First-principles data

Compound & Case & Functional & Highest harmonic wavenumber [cm-1] \\
\hline
[Y(C2O4)(H2O)7]⁺(aq) & tricapped trigonal prismatic, singlet, ligand bound by 2 carboxyl O; ligand, in any protonation state: oxalate & B3LYP-D4/C-PCM with no outer waters & 3846 \\